First-principles data

crystal; space group; system; theory; remark; result
amorphous In-Ga-Zn-O (In:Ga:Zn = 2:1:1); -; "O atom (neighbours In at 2.09 Å (which has 5 O), In at 2.16 Å (6 O), Zn at 2.33 Å (5 O), In at 2.38 Å (6 O); 2.59 Å from the defect) at interstitial H (charge -1; as H on metal; nearest metals Ga at 1.6 Å, Zn at 2.4 Å, In at 2.7 Å, In at 3.3 Å and In at 3.3 Å)"; LAK ΔSCF on r2SCAN geometries; "not checked against measurements; a learned potential made the glass; usually not the lowest form at this charge; without the cell's charged background, about 0.2 eV higher per unit of positive charge"; O 1s core-level binding energy shift relative to the O average in the defect-free film -0.98 eV
amorphous-phase InGaZnO4; -; metal with a share of the trapped electrons at an O vacancy (charge 0); HSE06 ΔSCF on r2SCAN geometries; "not checked against measurements; a learned potential made the glass; some sites may ionize in a larger cell; some sites include a lasting rearrangement of the glass"; "average Zn 2p chemical shift for zinc bonded to 3 O (17 sites, relative to the mean zinc binding energy in the defect-free film) -0.04 eV; average Zn 2p chemical shift for zinc bonded to 4 O (3 sites, relative to the mean zinc binding energy in the defect-free film) -0.39 eV"
Cd segregated at the Σ9 (221)[1-10] symmetric tilt grain boundary in fcc Al; -; substituting for Al 0.6 Å from the boundary plane, one solute atom per 0.96 nm²; r2SCAN meta-GGA; this method missed its lab check; solute binding energy relative to a substitutional site in bulk Al, negative if bound -0.28 eV
monoclinic (P21/c) ZrO2 with Te on 6.25% of the cation sites; -; stress-free, one quasi-random Zr30Te2O64 cell; HSE06 on r2SCAN+rVV10 geometries; not checked against measurements; energy referenced to the polar Pca21 structure -67.1 meV per formula unit
single gas-phase pair of neutral P and Ti atoms; -; lowest electronic state found; scalar-relativistic r2SCAN; -; "energy of the highest occupied orbital at an internuclear distance of 1 Å -3.33 eV; energy of the highest occupied orbital at an internuclear distance of 1.1 Å -2.76 eV; energy of the highest occupied orbital at an internuclear distance of 1.2 Å -3.15 eV; energy of the highest occupied orbital at an internuclear distance of 1.3 Å -3.62 eV; energy of the highest occupied orbital at an internuclear distance of 1.4 Å -3.63 eV; energy of the highest occupied orbital at an internuclear distance of 1.5 Å -3.54 eV"
amorphous SiO2 dried to 1.4 free OH per nm², with strained Si atoms exposed; -; reaction O-H* + PH3 → O-PH2* + H2, 1.45 nm² cell, gas at 10 Pa; transition-state theory on rev-vdW-DF2//r2SCAN+rVV10; "this method missed its lab check on sticking probabilities; one patch of a glass that a learned potential made; other bonds change too; the slab has a lower form; with estimated vibrations"; "log10 of the net rate per site in s⁻¹ at 150 °C, ignoring competing reactions -29.4; log10 of the net rate per site in s⁻¹ at 250 °C, ignoring competing reactions -23.7; log10 of the net rate per site in s⁻¹ at 350 °C, ignoring competing reactions -19.9; log10 of the net rate per site in s⁻¹ at 450 °C, ignoring competing reactions -17.1"
the gas-phase dissociation RhClBr2⁺ → RhBr2⁺ + Cl; -; -; ωB97M-V//ωB97X-D3(BJ); "not checked against measurements; a ground state's spin is unsure; the ion may have a lower form"; dissociation energy (T = 0 K) 1.91 eV
diamond-cubic Ge; Fd-3m; S on Ge's site next to interstitial O, at the measured lattice, charge 0; r2SCAN meta-GGA; "such values missed their lab check; one k-point can split like atoms by about 0.3 eV"; "defect-induced change in the 2p binding energy of one germanium atom 4.5 Å from the center of the defect (initial-state model, relative to the perfect crystal) -0.22 eV; defect-induced change in the 2p binding energy of one germanium atom 4.7 Å from the center of the defect (initial-state model, relative to the perfect crystal) -0.29 eV; defect-induced change in the 2p binding energy of one germanium atom 4.8 Å from the center of the defect (initial-state model, relative to the perfect crystal) 0.07 eV"
an isolated pair of neutral He and Hf atoms; -; lowest electronic state found, classical scattering by the repulsive part of the potential, by centre-of-mass energy; scalar-relativistic MP2; not checked against measurements; "transport cross section at 100 eV 1.71 Å²; transport cross section at 300 eV 0.883 Å²; transport cross section at 1000 eV 0.380 Å²; transport cross section at 3000 eV 0.154 Å²"
otherwise H-covered Si(110); -; reaction Si3H8(g) → SiH(SiH3)2* + H* (dissociative adsorption) at two bonded surface atoms (bare Si and bare Si), 1.25 nm² cell; RPBE//r2SCAN+rVV10; not checked against measurements; "reactant adsorption energy (negative if bound) 0.24 eV; energy change on going from the separated reactants to the product -1.52 eV"
gaseous CuF(OH)⁺; -; triplet, cation of: fluoro(hydroxo)copper; r2SCAN-D4//ωB97X-D3(BJ); "the singlet is spin-contaminated, so the true gap is probably about twice this; a ground state's spin is unsure"; E(singlet) − E(triplet) 0.11 eV
OH-terminated amorphous HfO2 (6.7 OH nm⁻²); -; "reaction Ru(tmm)(CO)3 → Ru(tmm)(CO)2* + CO (Ru(tmm)(CO)3 = tricarbonyl(trimethylenemethane)ruthenium) at a full inhibitor layer of acetic acid (bound by AcOH + OH* → C2H3O2* + H2O; 6.7 per nm²), 1.19 nm² cell, gas at 10 Pa"; transition-state theory on rev-vdW-DF2//r2SCAN+rVV10; "not checked against measurements; a structure isn't fully relaxed; a surface atom is drawn up, over an unknown barrier; from a constrained structure, not a true saddle; one patch of a glass that a learned potential made; other bonds change too; the final products' energy is unknown; with estimated vibrations"; "log10 of the net rate per site in s⁻¹ at 150 °C, ignoring competing reactions -47.7; log10 of the net rate per site in s⁻¹ at 250 °C, ignoring competing reactions -38.7; log10 of the net rate per site in s⁻¹ at 350 °C, ignoring competing reactions -32.5"
short-circuited W(110)/Hf0.5Zr0.5O2(001)/W(110) capacitor with a polar Pca2_1 film; -; 8 cation planes thick, ordered alloy, bcc W strained to fit the film, abrupt single-domain model, polarization counted from cubic fluorite, with 1/2 O removed for each outermost cation at its top interface; LDA on r2SCAN+rVV10 geometries; not checked against measurements; "difference in average electron barrier height of the two interfaces (polarization up minus down) -0.42 eV; energy of the up-polarized state relative to the down-polarized state 0.17 J m-2"
second intermediate in the aqueous oxidation of the Ge-Si bond of Ge(GeH3)(SiH3)(OH)-SiH3 (a cluster model of SiGe) by peracetic acid; -; "3 further explicit waters, etchant at 1 mol/L, multistep oxidation; at this point: with the bond whole"; ωB97M-V/SMD//B3LYP-D4; -; "WBI(Ge–Si_leaving) 0.86; IAO partial charge of the central Ge 0.25 e; IAO atomic charge on the departing Si atom 0.61 e"
HCl adsorbed on Si-terminated hexagonal MoSi2(10-11); -; -; detailed balance with unit sticking on optB88-vdW//rev-vdW-DF2; "the same calculation in rev-vdW-DF2 missed its lab check on binding energies; some starts fell apart, so it may be short-lived"; "log10 of the rate constant for desorption in s⁻¹ at 200 °C 11.2; log10 of the rate constant for desorption in s⁻¹ at 300 °C 11.6; log10 of the rate constant for desorption in s⁻¹ at 400 °C 11.9"
otherwise hydrogen-terminated GaN(0001) surface with one substitutional silicon atom on the nearest same-sublattice top-layer site not bonded to the reaction site; -; reaction NH2* + H* → NH3(g) (recombinative desorption) at two neighbouring top atoms (Ga-NH2 and Ga-H), H on three top atoms in four, 1.05 nm² cell; transition-state theory on RPBE//r2SCAN+rVV10; "r2SCAN+rVV10 missed its lab check on barriers; a higher saddle may lie on the way; the products lie above the transition state; the surface rearranged as it relaxed"; "log10 k (k in s⁻¹) at 700 °C 6.1; log10 k (k in s⁻¹) at 900 °C 7.5; log10 k (k in s⁻¹) at 1100 °C 8.5"
amorphous In-Ga-Zn-O (In:Ga:Zn = 2:1:2); -; "In atom (bonded to 6 O; 3.76 Å from the defect) at an O vacancy (charge +2; the missing O was bonded to 3 In; nearest metals In at 2.5 Å, In at 2.5 Å, In at 2.5 Å, In at 3.3 Å and Zn at 3.4 Å)"; r2SCAN meta-GGA; "such values missed their lab check, which had only other elements; a learned potential made the glass; includes a lasting rearrangement of the glass"; "¹¹⁵In quadrupolar coupling constant C_Q -223 MHz; EFG asymmetry parameter η 0.76"
gaseous Sc(SiH3)Cl2; -; name: dichloro(silyl)scandium; ωB97X-D3(BJ); -; "E_ZPE 0.712 eV; minimum harmonic frequency ω_min 49 cm^-1; highest harmonic frequency 2208 cm^-1"
α-gallium; -; r2SCAN structure, axes a < c < b; LAK; -; mean Fermi velocity vF 12.7 ×10⁵ m/s
gas-phase reaction ZnH(tBu) → ZnH + tBu; -; -; PBE0-D3(BJ); the same calculation in ωB97M-V missed its lab check; "BDE at 298 K 229.7 kJ mol⁻¹; entropy of reaction at 298 K and 1 bar 174 J/(mol K)"
gas-phase reaction YCp3(NH2Me) → YCp3 + MeNH2; -; -; a collision-limit estimate on ωB97M-V//PBE0-D3(BJ); not checked against measurements; "log10 of the upper-bound first-order rate constant (s⁻¹) in the high-pressure limit at 200 °C 8.5; log10 of the upper-bound first-order rate constant (s⁻¹) in the high-pressure limit at 300 °C 10.1; log10 of the upper-bound first-order rate constant (s⁻¹) in the high-pressure limit at 400 °C 11.2"
sapphire (aluminum oxide); -; nearest-neighbor H(i)–C(Al) pair, charge 0, C3 symmetry, atom: the defect's H, with 1 C as neighbours; r2SCAN meta-GGA; -; "highest local vibrational mode (LVM) frequency with only this atom allowed to move 3544 cm^-1; Einstein-oscillator wavenumber ν̃_E for one atom vibrating along its second-stiffest axis in an otherwise rigid lattice 1366 cm^-1; Einstein wavenumber along the softest principal axis (all other atoms fixed) 1365 cm^-1"
Al(Me-amd)(C2H5) on the Al/Ir-terminated IrAl(110) surface; -; Me-amd: N,N'-dimethylacetamidinate; rev-vdW-DF2; -; "nearest-neighbour Al_ads–Ir_surf distance 2.48 Å; nearest-neighbour distance from adsorbate Al to surface Al 2.71 Å; nearest-neighbour N_ads–Al_surf distance 2.05 Å; nearest-neighbour N_ads–Ir_surf distance 2.17 Å; d_Al–C of the adsorbed species 1.99 Å; longest C-C bond length in the adsorbate 1.53 Å"
the intermediate in the aqueous cleavage of the Si-Cl bond of Si(OSiH3)(OH)2-Cl (a cluster model of SiO2 with leftover Cl) by acid hydrolysis with H3O⁺; -; "3 further explicit waters, etchant at 1 mol/L, associative path; at this point: adduct"; ωB97M-V/SMD//B3LYP-D4; -; "WBI(Si–Cl_leaving) 0.56; IAO partial charge of the central Si 1.79 e; IAO atomic charge on the departing Cl atom -0.54 e"